DFT results

[r2SCAN+D4] OH2I2 in P2_1: strongest Raman line above 50 cm⁻¹ = 193 cm⁻¹, scattering efficiency of the strongest Raman line above 50 cm⁻¹ = 5379.1 10⁻⁹ per cm and steradian, scattering efficiency of all the Raman lines above 50 cm⁻¹, longitudinal ones aside = 11367.1 10⁻⁹ per cm and steradian, share of the strongest Raman line in the area of all above 50 cm⁻¹, longitudinal ones aside = 47 %, highest vibration at Γ, without the longitudinal shift = 3707 cm⁻¹
[r2SCAN+rVV10] molybdenum trioxide in Ama2: strongest Raman line above 50 cm⁻¹ = 758 cm⁻¹, scattering efficiency of the strongest Raman line above 50 cm⁻¹ = 1031.3 10⁻⁹ per cm and steradian, scattering efficiency of all the Raman lines above 50 cm⁻¹, longitudinal ones aside = 6248.8 10⁻⁹ per cm and steradian, share of the strongest Raman line in the spectrum's area = 17 %, highest vibration at Γ, without the longitudinal shift = 1049 cm⁻¹; vs experimental value: MoO3 (α, orthorhombic, Pnma): highest zone-centre phonon 995 cm⁻¹ (powder, Raman-active modes only, Raman scattering)
[DFT (r2SCAN)] lanthanum dialuminide in P6/mmm: strongest Raman line above 50 cm⁻¹ = 382 cm⁻¹, highest vibration at Γ, without the longitudinal shift = 382 cm⁻¹
[DFT (r2SCAN)] NaTlO2 in R-3m: strongest Raman line above 50 cm⁻¹ = 223 cm⁻¹, scattering efficiency of the strongest Raman line above 50 cm⁻¹ = 1080.6 10⁻⁹ per cm and steradian, scattering efficiency of all the Raman lines above 50 cm⁻¹, longitudinal ones aside = 1947.0 10⁻⁹ per cm and steradian, share of the strongest Raman line in the area of all above 50 cm⁻¹, longitudinal ones aside = 55 %, highest vibration at Γ, without the longitudinal shift = 436 cm⁻¹
[r2SCAN+rVV10] barium magnesium carbonate in R-3c: strongest Raman line above 50 cm⁻¹ = 124 cm⁻¹, scattering efficiency of the strongest Raman line above 50 cm⁻¹ = 86.7 10⁻⁹ per cm and steradian, scattering efficiency of all the Raman lines above 50 cm⁻¹, longitudinal ones aside = 160.7 10⁻⁹ per cm and steradian, share of the strongest Raman line in the area of all above 50 cm⁻¹, longitudinal ones aside = 54 %, highest vibration at Γ, without the longitudinal shift = 1478 cm⁻¹
[DFT (r2SCAN)] GaAlO3 in R-3: strongest Raman line above 50 cm⁻¹ = 731 cm⁻¹, scattering efficiency of the strongest Raman line above 50 cm⁻¹ = 27.2 10⁻⁹ per cm and steradian, scattering efficiency of all the Raman lines above 50 cm⁻¹, longitudinal ones aside = 52.3 10⁻⁹ per cm and steradian, share of the strongest Raman line in the spectrum's area = 52 %, highest vibration at Γ, without the longitudinal shift = 731 cm⁻¹
[r2SCAN+rVV10] Cs2ThCl6 in Fm-3m: strongest Raman line above 50 cm⁻¹ = 124 cm⁻¹, scattering efficiency of the strongest Raman line above 50 cm⁻¹ = 238.2 10⁻⁹ per cm and steradian, scattering efficiency of all the Raman lines above 50 cm⁻¹, longitudinal ones aside = 336.6 10⁻⁹ per cm and steradian, share of the strongest Raman line in the area of all above 50 cm⁻¹, longitudinal ones aside = 71 %, highest vibration at Γ, without the longitudinal shift = 308 cm⁻¹